First-principles data

compound; space group; case; theory; remark; result
Cl⁻ + ZrCl3⁺ ion-pair channel of gas-phase ZrCl4 under electron impact; -; -; PBE0-D3(BJ)//ωB97X-D3(BJ); not checked against measurements; thermochemical onset at 0 K 9.16 eV
gas-phase abstraction Ru(cymene)(tmm) + H → Ru(cyclo[C(CH(CH2)(CH3))CHCHC(CH3)CHCH])(tmm) + H2; -; cymene: p-cymene, tmm: trimethylenemethane; PW6B95-D3(BJ)//ωB97X-D3(BJ); the same calculation in ωB97M-V missed its lab check on activation energies; ΔH‡ (298 K, doublet path, vs. separated reactants) 29.2 kJ mol⁻¹
O vacancy in an m-HfO2(010) stack contacted on both sides by TiN(001) electrodes; -; site in the monoclinic-phase HfO2 film with 4 Hf bonds, 6.9 Å from the electrode's outermost plane at interface 2, 9.4×10¹³ cm⁻²; HSE06; one site in one model; "defect charge q for the Fermi level at that of the electrode 0.00 e; number of electrons transferred from the defect to the electrode (Bader) 0.00; shortest Hf···Hf distance across the vacancy site 3.29 Å"
amorphous Al2O3 with 7.2×10¹⁴ OH/cm²; -; "reaction [C2F3O2]* + MoO2Cl2 → Cl* + [C2F3O2]MoO2Cl* at a full inhibitor layer of CF3COOH (bound by CF3COOH + OH* → C2O2F3* + H2O; 3.6 per nm²), in-plane cell area 1.11 nm²"; r2SCAN+rVV10; "not checked against measurements; one patch of a glass that a learned potential made; the slab has a lower form"; "transition-state energy referenced to the reactants at infinite separation 0.67 eV; Ea from the adsorbed state 1.46 eV"
isolated neutral Zr–I diatomic system; -; pair energy minus the sum of the isolated-atom energies, lowest state found; scalar-relativistic r2SCAN; not checked against measurements; "interatomic potential energy U(r) at r = 0.35 Å 8304.3 eV; interatomic potential energy U(r) at r = 0.4 Å 5695.2 eV; interatomic potential energy U(r) at r = 0.45 Å 4080.2 eV; interatomic potential energy U(r) at r = 0.5 Å 3034.5 eV; interatomic potential energy U(r) at r = 0.6 Å 1757.3 eV; interatomic potential energy U(r) at r = 0.7 Å 1031.2 eV"
bixbyite In2O3; Ia-3; Zn on In's site, on the 24d site with 6 O neighbours at a mean 2.19 Å, with the pure elements as reservoirs; r2SCAN with HSE06 band edges; not checked against measurements; "defect formation energy at mid-gap 2.75 eV; most stable charge state with the Fermi level at midgap -1 e"
O interstitial in 2:1:2 (In:Ga:Zn) amorphous In-Ga-Zn oxide; -; at a site where it rests at charge 0 as a peroxide ion, with O bonded to Ga at 2.12 Å, In at 2.23 Å, and O bonded to Ga at 1.94 Å, Zn at 1.97 Å; HSE06 (relaxed in HSE06); "a learned potential made the glass; not checked against measurements, and a related check on crystals missed; one site in one model; the glass itself moved as HSE06 relaxed it"; "trap depth Ec − Et (0/−) 0.29 eV; trap depth Ec − Et (−/2−) 1.12 eV; trap level Et − Ev (0/2−) 1.72 eV; trap level Et − Ev (0/−) 2.14 eV; trap level Et − Ev (−/2−) 1.31 eV"
an isolated pair of neutral F and Ir atoms; -; lowest electronic state found, relative to the separate atoms; scalar-relativistic r2SCAN; "not checked against measurements; lacks spin-orbit coupling, which matters here"; "interatomic potential energy U(r) at r = 0.8 Å 175.6 eV; interatomic potential energy U(r) at r = 0.9 Å 103.5 eV; interatomic potential energy U(r) at r = 1 Å 60.68 eV; interatomic potential energy U(r) at r = 1.1 Å 34.16 eV; interatomic potential energy U(r) at r = 1.2 Å 17.71 eV; interatomic potential energy U(r) at r = 1.3 Å 7.721 eV"
sublimation 1/2 Ga2(OtBu)6(s) → GaC12H27O3(g); -; molecular crystal, space group P-1, 1 formula unit per primitive cell, hypothetical packing copied from the In analogue, an ordered model of a disordered crystal; r2SCAN-D4//rev-vdW-DF2; the same calculation in rev-vdW-DF2 missed its lab check on differences between like compounds; "energy of sublimation in the static-lattice approximation 164.2 kJ mol⁻¹; Δ_subH at 298 K 159.5 kJ mol⁻¹"
substitutional nitrogen impurity (N_O) in an amorphous oxide of Ga and Zn in the atomic ratio 2:1; -; at an O site with original Ga–O bond lengths of 1.89, 1.93 and 1.96 Å, EF at the CBM, referenced to ½N2 and ½O2; HSE06; "a learned potential made the glass; not checked against measurements, and a related check on crystals missed; one site in one model; includes a lasting rearrangement of the glass"; "E^f (q = +1) 5.94 eV; E^f (q = -1) 2.97 eV"
SiH3SiH* dissociation into SiH3* and SiH* on the Ni/Si-terminated NiSi(111) surface; -; -; rev-vdW-DF2; "this method missed its lab check; the surface itself rearranges"; activation energy from the adsorbed reactant 0.27 eV
unrelaxed (coherent) Si0.5Ge0.5(001)-(2×1) layer with the in-plane lattice of Si, −2.0% strain, H-terminated surface; -; reaction H* + H* → H2(g) (recombinative desorption) at the two atoms of one dimer (Si-H and Si-H), in-plane supercell area 2.36 nm²; r2SCAN+rVV10; "this method missed its lab check on barriers; one random arrangement of the alloy"; "forward activation energy 2.67 eV; reverse barrier from the adsorbed products 0.55 eV"